Computed values

Crystal, Space group, Theory, Shear modulus [GPa], Young's modulus [GPa]
Ba3PdO4, #71, r2SCAN+rVV10, 36, 96
MgWC2, #166, r²SCAN, 147, 360
Y4Be4Al3Si, #187, r²SCAN, 59, 143
Hg3CdS4, I-42m, r2SCAN+rVV10, 14, 38
Sc2HfS5, #12, r2SCAN+rVV10, 35, 87
(NO)(PF6), #4, r2SCAN+rVV10, 9, 24
BONH2, #19, r²SCAN, 82, 192
NaBa2SrTi2Ta2O12, #166, r²SCAN, 112, 279
BaSr2Be4Si4B4O21, #31, r²SCAN, 75, 179
Sc3SiN2, #194, r²SCAN, 114, 275
Rb2BaGeTe4, #1, r2SCAN+rVV10, 9, 23
CaIr2P2, P3221, r²SCAN, 55, 146
PbBi3, #12, r2SCAN+rVV10, 12, 31
ReRuOs, #40, r²SCAN, 234, 585
LiCuO2, #227, r2SCAN+U+rVV10, 87, 217
LiBiSiS4, P4/nbm, r2SCAN+rVV10, 18, 45
TbNiSi2, #63, r²SCAN, 74, 187
Li5GaN4, #119, r²SCAN, 59, 145
Bi4Ta6Nb13O13, #99, r²SCAN, 75, 195
In5SnSb3Te, P1, r2SCAN+rVV10, 20, 52
FeIr2, #71, r²SCAN, 140, 359
K3NaTa4O12, #160, r²SCAN, 103, 261
HgHfV2O8, #2, r2SCAN+U, 45.9, 126
TiGe3O8, #65, r²SCAN, 139, 351